Calculated properties

According to LDA, monoclinic Ca6As3P (Cm) has a direction-averaged hole mass mh (harmonic mean) of 0.343 m_0.

According to r2SCAN, Li4Pb2S5O (Cm) has a direction-averaged hole mass mh (harmonic mean) of 1.336 m_0.

According to rev-vdW-DF2, triclinic H3Se2 (P1) (remark: doubtful) has a direction-averaged hole mass mh (harmonic mean) of 2.002 m_0.

At the GLLB-SC level, trigonal Bi4Sb2Se3 (P-3m1) shows a direction-averaged hole mass mh (harmonic mean) of 0.194 m_0.

At the vdW-DF-cx level, triclinic InSeO3F (P-1) shows a direction-averaged hole mass mh (harmonic mean) of 2.689 m_0.

According to optB86b-vdW, Rb3TaS4 (I-43m) (on the lattice of Rb3TaSe4) has a direction-averaged hole mass mh (harmonic mean) of 1.857 m_0.

At the PBEsol level, rhombohedral KRhSe2 (R-3m) (+2% [0001] uniaxial strain) shows a direction-averaged hole mass mh (harmonic mean) of 1.202 m_0, an E_strain of 1.325 meV atom⁻¹ and a uniaxial stress (tension positive) of 1.033 GPa.

According to MS2, trigonal BiGaSO6 (P312) has a direction-averaged hole mass mh (harmonic mean) of 0.582 m_0.